Task: estimate the DFT (r2SCAN) result for Ir-193 Mossbauer data on cubic FeRuIrGa [F-43m, no. 216].
Answer: isomer shift against Ir metal (Ir) -0.49 mm/s and quadrupole splitting (Ir) 0.00 mm/s

Task: estimate the DFT (r2SCAN) result for Ir-193 Mossbauer data on orthorhombic Sr3Ir2Sn2 [Pbcm, no. 57].
Answer: isomer shift against Ir metal (Ir) 0.30 mm/s

Q: What does DFT (r2SCAN) give for Ir-193 Mossbauer data on orthorhombic Y5IrPd2 [Pbam, no. 55]?
A: The isomer shift against Ir metal (Ir) is 3.44 mm/s.

Q: What does DFT (r2SCAN) give for Ir-193 Mossbauer data on tetragonal Ba2PdIrO6 [I4/m, no. 87]?
A: The isomer shift against Ir metal (Ir) is 0.55 mm/s.

Q: What does DFT (r2SCAN) give for Ir-193 Mossbauer data on tetragonal Sr2IrAgC [P4/mmm, no. 123]?
A: The isomer shift against Ir metal (Ir) is 1.74 mm/s.

Task: estimate the DFT (r2SCAN) result for Ir-193 Mossbauer data on cubic SrIrGe [P2_13, no. 198].
Answer: isomer shift against Ir metal (Ir) 1.15 mm/s

Task: estimate the DFT (r2SCAN) result for Ir-193 Mossbauer data on orthorhombic Ta4W3Ir [Pmmm, no. 47].
Answer: isomer shift against Ir metal (Ir) 1.30 mm/s

Task: estimate the DFT (r2SCAN) result for Ir-193 Mossbauer data on orthorhombic VRuRhIr [Pmmm, no. 47].
Answer: isomer shift against Ir metal (Ir) 1.31 mm/s

Q: What does DFT (r2SCAN) give for Ir-193 Mossbauer data on tetragonal MgVRhIr [P4mm, no. 99]?
A: The isomer shift against Ir metal (Ir) is 0.89 mm/s.

Q: What does DFT (r2SCAN) give for Ir-193 Mossbauer data on tetragonal V4Mo3Ir [P4/mmm, no. 123]?
A: The isomer shift against Ir metal (Ir) is 1.62 mm/s.

Q: What does DFT (r2SCAN) give for Ir-193 Mossbauer data on orthorhombic CaLaIr [Pnma, no. 62]?
A: The isomer shift against Ir metal (Ir) is 2.50 mm/s.

Task: estimate the r²SCAN+rVV10 result for Ir-193 Mossbauer data on monoclinic La4IrTeSe2 [P2/m, no. 10].
Answer: isomer shift against Ir metal (Ir) 3.40 mm/s

Q: What does DFT (r2SCAN) give for Ir-193 Mossbauer data on tetragonal VCrIr2 [P4/mmm, no. 123]?
A: The isomer shift against Ir metal (Ir) is 1.22 mm/s.

Q: What does DFT (r2SCAN) give for Ir-193 Mossbauer data on tetragonal Sr2IrCuC [P4/mmm, no. 123]?
A: The isomer shift against Ir metal (Ir) is 1.82 mm/s.

Q: What does DFT (r2SCAN) give for Ir-193 Mossbauer data on tetragonal Nb2MoIr [P4/mmm, no. 123]?
A: The isomer shift against Ir metal (Ir) is 1.45 mm/s.

Task: estimate the DFT (r2SCAN) result for Ir-193 Mossbauer data on orthorhombic Hf2RhIr [Cmcm, no. 63].
Answer: isomer shift against Ir metal (Ir) 1.16 mm/s